Simulation summary

Task: estimate the r2SCAN+rVV10 result for single-layer α-In$_{2}$Se$_{3}$-structured Ga$_{2}$SSe$_{2}$ with atomic planes S/Ga/Se/Ga/Se from the bottom up (polar structure (tetrahedral metal below), homogeneous reversal with the lattice fixed, starting from tetrahedral metal below and octahedral above, s is the all-atom path length) (remark: not checked against measurements).
Answer: relative energy ΔE at path coordinate s = 0.34 Å 7.1 meV per 5-atom cell, relative energy ΔE at path coordinate s = 0.67 Å 23.0 meV per 5-atom cell, relative energy ΔE at path coordinate s = 1 Å 42.4 meV per 5-atom cell, relative energy ΔE at path coordinate s = 1.33 Å 57.0 meV per 5-atom cell, relative energy ΔE at path coordinate s = 1.65 Å 64.8 meV per 5-atom cell and relative energy ΔE at path coordinate s = 1.97 Å 66.2 meV per 5-atom cell